[HISS] substitutional F at the O site in a-InGaZnO with In:Ga:Zn = 2:1:1, O site originally coordinated by two Ga (1.86, 1.88 Å), one Zn (2.10 Å) and one In (2.14 Å) (remark: a learned potential made the glass; not checked against measurements; one site in one model): ΔE for filling V_O with ½F2 (q = 0 → +1, E_F = E_CBM, negative if favorable) = -4.19 eV, ΔE for filling V_O with ½F2 (q = +2 → +1, E_F = E_CBM, negative if favorable) = -5.13 eV
[DD-PBE0] substitutional N at the O site in a-InGaZnO with In:Ga:Zn = 4:2:3, 3-fold O site, pre-defect bonds to In of 2.05/2.10/2.11 Å (remark: a learned potential made the glass; not checked against measurements, and a related check on crystals missed; one site in one model): ΔE for filling V_O with ½N2 (q = 0 → -1, E_F = E_CBM, negative if favorable) = 0.88 eV, ΔE for filling V_O with ½N2 (q = +2 → -1, E_F = E_CBM, negative if favorable) = -0.30 eV
[DFT-HSE06] single N-for-O substitution in amorphous-phase In2O3, O site, first-shell In at 2.10, 2.18, 2.21 and 2.22 Å in the undefected cell (remark: a learned potential made the glass; not checked against measurements, and a related check on crystals missed; one site in one model): ΔE for filling V_O with ½N2 (q = +2 → -1, E_F = E_CBM, negative if favorable) = 2.56 eV
[HSE06 (relaxed in HSE06)] N_O defect in a-In-Zn-O (In/Zn = 1/3), O site, d(O–Zn) = 1.99, 2.02 Å and d(O–In) = 2.13, 2.30 Å in the pristine structure (remark: a learned potential made the glass; not checked against measurements, and a related check on crystals missed; one site in one model): ΔE for filling V_O with ½N2 (q = 0 → -1, E_F = E_CBM, negative if favorable) = 0.33 eV, ΔE for filling V_O with ½N2 (q = +2 → -1, E_F = E_CBM, negative if favorable) = 0.57 eV